Computed values

* zinc blende GeSi, vacancy–Sb defect pair (VSi–SbSi), atomically ordered alloy, net magnetization 0 μB/cell (q = +1), 1 μB/cell (q = 0): DD-r2SCAN (remark: the same atoms are lower as another defect; the spin is unsure; such barriers missed their lab check, and real ones can be far lower) Marcus-theory energy barrier to electron capture, initial charge +1 1.62 eV, classical hole capture barrier at charge 0 from the configuration coordinate diagram 0.10 eV, non-radiative hole-capture barrier by Marcus theory, starting from charge state 0 0.04 eV
* silicon, Bi–Au defect pair (BiSi–AuSi), total spin moment of 3 μB in the +1 charge state and 2 μB in the 0 charge state, with a metastable structure in the 0 charge state: DD-r2SCAN (remark: the spin is unsure; such barriers missed their lab check, and real ones can be far lower) Marcus-theory energy barrier to electron capture, initial charge +1 1.90 eV, classical hole capture barrier at charge 0 from the configuration coordinate diagram 0.07 eV, non-radiative hole-capture barrier by Marcus theory, starting from charge state 0 0.06 eV
* zinc oxide, P on the O site (PO), spin-polarized, total moment 1 μB at charge state +6 and 0 μB at charge state +5: HISS (remark: it has rearranged away from the named sites; the same atoms are lower as another defect; an unsure charge correction; such barriers missed their lab check, and real ones can be far lower) Marcus-theory energy barrier to electron capture, initial charge +6 0.55 eV, classical hole capture barrier at charge +5 from the configuration coordinate diagram 0.08 eV, non-radiative hole-capture barrier by Marcus theory, starting from charge state +5 0.06 eV
* low quartz (silica), Li–Mg defect pair (Li_i–Mg_Si), spin-polarized, total moment 1 μB at charge state 0 and 0 μB at charge state -1: HISS (remark: the carrier changes its orbital on the way; such barriers missed their lab check, and real ones can be far lower) non-radiative hole-capture barrier by Marcus theory, starting from charge state -1 0.22 eV